1. MgBe$_{2}$Se$_{3}$ (space group Cmc2$_{1}$), temperature: 300: r²SCAN phonon thermal conductivity along the c axis at 300 K from r2SCAN Boltzmann transport calculations 21.14 W/m-K
2. Cs$_{2}$Se$_{3}$ (space group Cmc2$_{1}$): HSE06, with r2SCAN's spin-orbit correction computed absorber energy bandgap (E$_{g}$) in the photodiode 1.63 eV
3. (100) bromine trifluoride surface (space group Cmc2$_{1}$): r2SCAN+rVV10 surface energy γ 0.15 J m⁻²
4. Ba$_{5}$Ga$_{6}$O$_{14}$ (space group P2$_{1}$/c): r²SCAN crystallographic density D$_{x}$ 5.49 g/cm³, decomposition energy (negative if stable) 36 meV/atom, cohesive energy (E$_{coh}$) 5.19 eV atom⁻¹
5. Ni7PdGe8 (space group P-1): r²SCAN K$_{0}$ 147 GPa
6. InSbSe$_{4}$ (space group P2/m): Boltzmann equation in r2SCAN+rVV10 (remark: without scattering by electrons) max-to-min anisotropy ratio of the phonon thermal conductivity at 300 K from r²SCAN BTE calculations 6.24, lowest directional κ$_{L}$ at 300 K (r2SCAN, phonon BTE) 1.09 W/m-K, direction-averaged lattice contribution to the thermal conductivity at 300 K from Boltzmann transport theory at the r2SCAN level 4.54 W/m-K
7. K$_{2}$SrAu$_{4}$ (space group R$\bar{3}$m): r2SCAN+rVV10 computed band gap E$_{g}$ 0.00 eV
8. BaAuSi (space group P$\bar{6}$m2): r2SCAN, with independent particles 365 nm k value of the film 1.29, film refractive index at 365 nm 1.99
9. YAl$_{2}$Ge$_{2}$ (space group P$\bar{3}$m1): r²SCAN elastic shear modulus 40 GPa, E 102 GPa
10. ThTc$_{2}$Al$_{10}$ (space group Cmcm): r²SCAN K$_{0}$ 123 GPa
11. 1T-hafnium diselenide: r2SCAN+D4 total magnetic moment per atom 0.00 μ_B/atom
12. Ti4CN3 (space group R-3m): r2SCAN+rVV10, for the best-conducting or the mean polarisation (remark: above a zero of ε1 at 2.13 eV that is too damped to count) lowest plasmon energy for the electric field along the most conductive direction or averaged over directions 12.55 eV
13. Heusler ScNi2Sn (space group Fm-3m): r2SCAN+rVV10, from the optical spectrum Drude plasma frequency 4.02 eV
14. Ba$_{7}$In$_{3}$O$_{2}$ (space group Cmmm): r²SCAN width of the hyperbolic energy window 0.00 eV, CIELAB chroma C*$_{ab}$ 3, CIELAB L* 75, a* -2, b* value 3, minimum ħω_p over polarizations 1.30 eV
15. zinc thiogallate (space group P$\bar{4}$2m): strained cells' stresses (r2SCAN) longitudinal (P-wave) modulus fed into AMSET 105 GPa
16. (10$\bar{1}$1) Tb$_{2}$RhAl$_{3}$ surface (space group R$\bar{3}$m): r²SCAN surface energy γ 1.49 J m⁻²
17. AuAsS (space group Pca2$_{1}$): an optimally tuned hybrid (PBE-based) optimally tuned short-range exact-exchange fraction 21.2 %, mean-square spread of the Wannier orbital chosen for optimal tuning 3.79 Å²
18. TiVGeC (space group P$\bar{3}$m1): r²SCAN elastic shear modulus 121 GPa, E 297 GPa
19. MgTi$_{3}$N$_{4}$ (space group Cmmm): r²SCAN r2SCAN pairing gap variation over the Fermi surface, with spin-orbit correction if any 62 %, clean-limit London penetration depth (r2SCAN, with any spin-orbit correction) 49 nm, r2SCAN superconducting coherence length in the clean limit, including any spin-orbit correction 85 nm, λ⟨ω²⟩ (r2SCAN, with any SOC correction) 1100 meV², r2SCAN logarithmically averaged phonon energy ħω_log, with the spin-orbit coupling correction if any 32.6 meV, defect-free depairing current density j$_{dp}$ 49 MA/cm²
20. (111) Sr$_{2}$CuGeSi$_{2}$ surface (space group Fmmm): r²SCAN surface energy γ 0.90 J m⁻²
21. CdSn$_{2}$As$_{2}$ (space group R$\bar{3}$m): the Boltzmann equation for a metal (r2SCAN, scaled by Ziman's formula, with PBEsol's spin-orbit correction) phonon-limited resistivity at 77 K from the Ziman formula (r2SCAN, including any spin-orbit correction) 4.62 μΩ cm
22. Sr2Rh12Si7 (space group P-6): r2SCAN, for the best-conducting or the mean polarisation (remark: above a zero of ε1 at 0.87 eV that is too damped to count) lowest plasmon energy for the electric field along the most conductive direction or averaged over directions 17.68 eV
23. ThAsS (space group P4/nmm): rev-vdW-DF2 crystallographic density D$_{x}$ 8.42 g/cm³, decomposition energy (negative if stable) 0 meV/atom, DOS at E$_{F}$ 0.34 per eV per atom
24. BiAlSeCl4 (space group I-4): r2SCAN+rVV10 formation energy -1.41 eV atom⁻¹
25. ScHfZr$_{4}$Ge$_{4}$ (space group P4/m): r²SCAN crystallographic density D$_{x}$ 7.52 g/cm³, decomposition energy (negative if stable) 18 meV/atom, cohesive energy (E$_{coh}$) 5.73 eV atom⁻¹, DOS at E$_{F}$ 0.64 per eV per atom
26. (20$\bar{1}$) YNb$_{2}$O$_{6}$ surface (space group C2/m): r2SCAN+rVV10 work function 3.59 eV
27. Li$_{2}$PdO$_{3}$ (space group C2/m): r2SCAN, from the elastic constants polycrystalline longitudinal sound velocity 6.30 km s⁻¹, polycrystalline transverse sound velocity 3.58 km s⁻¹, Debye temperature θ$_{D}$ calculated from elastic constants 566 K
28. Al2Te3 (space group Cc): r2SCAN+rVV10 crystallographic density D$_{x}$ 4.54 g/cm³, decomposition energy (negative if stable) 7 meV/atom, cohesive energy (E$_{coh}$) 3.50 eV atom⁻¹; vs observed: Al2Te3 (defect wurtzite): density = 4.5 g/cm³; Al2Te3 (phase not stated): cohesive energy = 3.36 eV per atom (heats of formation)
29. chalcopyrite silver gallium selenide: r2SCAN+rVV10 lattice thermal conductivity along the a axis at 300 K from the Boltzmann transport equation with r2SCAN 0.70 W/m-K, b-axis κ$_{l}$ at T = 300 K obtained by solving the BTE with the r²SCAN functional 0.70 W/m-K, phonon thermal conductivity along the c axis at 300 K from r2SCAN Boltzmann transport calculations 0.61 W/m-K, mean free path above which phonons carry half of the heat at 300 K (Boltzmann transport, r²SCAN) 4.1 nm, κ$_{L}$ (avg., isotopically pure, 300 K, r2SCAN-BTE) 0.67 W/m-K, fractional four-phonon contribution to the inverse lifetime of heat-carrying phonons at 300 K from Boltzmann transport theory at the r2SCAN level 33.0 %; vs observed: thermal conductivity = 1.1 W/(m K) (single crystal, in the basal plane), thermal conductivity = 1 W/(m K) (single crystal, along c)
30. Sr$_{2}$In$_{2}$SeS$_{4}$ (space group P$\bar{3}$m1): HSE06+D3 formation energy -1.40 eV atom⁻¹
31. Zn$_{3}$BeTe$_{4}$ (space group P$\bar{4}$3m): PBEsol, with HSE06's band energies percentage of hole resistivity due to acoustic phonon scattering (rounded to the nearest 5%) 10 %, momentum scattering time of holes 42 fs, hole mobility along the highest-mobility axis (full matrix elements) 150 cm²/Vs, magnitude of the thermoelectric power α for hole doping of 10¹⁸ cm⁻³ within that model 420 uV/K, valence-band DOS mass m*$_{DOS}$ based on HSE06 band energies 0.78 m_e, μ(m*$_{DOS}$/m$_{0}$)^(3/2) for holes 100 cm²/Vs
32. Cd$_{4}$BeS$_{5}$ (space group I$\bar{4}$): r²SCAN electron-phonon coupling strength calculated with r2SCAN at a hole concentration of 0.1 per atom 0.29, r2SCAN logarithmically averaged phonon energy ħω_log at a doping of 0.1 holes per atom 14.1 meV, anisotropic T$_{c}$ at a doping of 0.1 holes per atom (r2SCAN) 0.0 K, r2SCAN T$_{c}$ for p-type doping of 0.1 holes per atom 0.0 K